Calculated properties

Ca3Ag2Zn2Sb4 (space group P-3m1) | r2SCAN+rVV10 | mean atomic volume 25 Å³/atom
W2V (space group I4/mmm) | r²SCAN | mean atomic volume 15 Å³/atom
AgCuPd (space group C2/m) | r²SCAN | mean atomic volume 15 Å³/atom
CeCaN2 (space group R-3m) | r²SCAN | mean atomic volume 16 Å³/atom